Simulation summary

According to r2SCAN, the (100) surface of rutile (O$_{2}$Ti) (on: cation) has an adsorption energy for H$_{2}$O bound to a cationic metal or metalloid centre of -1.18 eV, an adsorption energy for NH$_{3}$ bound to a cationic metal or metalloid centre of -1.30 eV and an E$_{ads}$(H$_{2}$O) − E$_{ads}$(NH$_{3}$) on a metal or metalloid ion of 0.12 eV.